First-principles data

Calculations on ordered CdSe0.75S0.25 (Amm2, orthorhombic) with Stillinger-Weber (force field) yield a θ_D from the mean sound velocity of 238.6 K.
Calculations on the (010) surface of MgCdZn3Te5 (Cm) (8.8 Å film) with DFT-PBEsol yield a surface energy γ of 0.30 J/m2.